First-principles data

With SevenNet-0 (machine-learned potential), we obtain for NaInSeTe [I212121] (remark: doubtful: it relaxed to a cell whose proportions differ from the given one's by over 8%) a shear modulus (Hill average) of 7.21 GPa, a Young's modulus (Hill average) of 19.47 GPa, a Poisson's ratio (Hill average) of 0.351, a longitudinal speed of sound in a polycrystal of 2.792 km/s, a transverse speed of sound in a polycrystal of 1.338 km/s and an elastic Debye temperature of 136.2 K.
Calculations on ordered Ge0.5Si0.5C [P-4m2, No. 115] with PBEsol yield a lowest optical phonon at the zone centre (negative if imaginary) of 282.2 cm⁻¹, a mean lattice thermal conductivity at 300 K of 219.4 W/(m K), a lattice thermal conductivity across the c axis at 300 K of 239.2 W/(m K), a lattice thermal conductivity along the c axis at 300 K of 179.7 W/(m K) and a mean lattice thermal conductivity at 300 K with a single isotope of each element of 335.2 W/(m K).
Calculations on ordered Mg0.8Zn0.2O [I4/mmm, No. 139] (12 GPa) with PET-OMat-S (machine-learned potential) yield a volume of 9.1 Å³/atom.
With vdW-DF3-opt2, we obtain for HgZnSTe [I212121] (+1.5% uniaxial strain along [001], other dimensions held) an energy relative to the unstrained cell of 0.926 meV/atom and a uniaxial stress, positive in tension of 0.979 GPa.
Calculations on BaIrRhO6 [P312] with MS-PBEl yield a volume of 15.3 Å³/atom.
Calculations on Ta6GeSi2 [P-62m, No. 189] with HSEsol yield a density of states within about 0.2 eV of the Fermi level of 0.685 states/eV per atom.
Calculations on RuCu2Al2 [P3m1] with r2SCAN yield a density of states within about 0.2 eV of the Fermi level of 0.438 states/eV per atom.
With BEEF-vdW, we obtain for Mg3In2O6 [R3m, No. 160] (remark: doubtful) a hole mass (harmonic mean over directions) of 2.704 m_e.